DFT results

When tetragonal AgInS$_2$ (under biaxial strain of -3% in the (110) plane) is calculated with DFT (PBEsol) (remark: doubtful: the gap is so narrow that the bands may be inverted), the conduction-band effective mass is 0.07 m_e.

When Sc2AsPO8 (space group I-4m2) (+1.5% biaxial strain in the (001) plane) is calculated with mBJ (remark: doubtful: the k-points may have missed a band edge, or a crossing of bands), the conduction-band effective mass is 1.05 m_e.

When WMoTe$_4$ (space group P-6m2, No. 187) (under biaxial strain of +3% in the (0001) plane) is calculated with rev-vdW-DF2, the conduction-band effective mass is 0.73 m_e.

When InBN2 (space group P3m1) is calculated with DFT (PBEsol) (remark: doubtful: the gap is so narrow that the bands may be inverted), the conduction-band effective mass is 0.09 m_e.

When ZrTiS$_4$ (space group P-4m2, No. 115) is calculated with rSCAN, the conduction-band effective mass is 0.19 m_e.

When Si$_3$GeSn$_2$ (space group Imm2, No. 44) is calculated with r2SCAN meta-GGA, the conduction-band effective mass is 0.18 m_e.

When wurtzite AlN (space group P63mc) (at 9 GPa) is calculated with PBE+D3(BJ), the conduction-band effective mass is 0.32 m_e.

When wurtzite MgTe (under biaxial strain of -1.5% in the (10-10) plane) is calculated with DFT (PBE), the conduction-band effective mass is 0.17 m_e.

When Li$_2$PdH$_4$ (space group I4/mmm, No. 139) is calculated with DFT-LDA, the conduction-band effective mass is 0.32 m_e.

When tetragonal perovskite KNbO$_3$ (under uniaxial strain of -0.75% in the [110] direction) is calculated with r2SCAN+D3(BJ)-ATM (remark: doubtful), the conduction-band effective mass is 0.43 m_e.

When YScGaN$_3$ (space group Imm2, No. 44) is calculated with DFT (PBE), the conduction-band effective mass is 0.35 m_e.

We ran vdW-DF-cx on HgZnSSe (space group R3m) and found that its conduction-band effective mass is 0.04 m_e.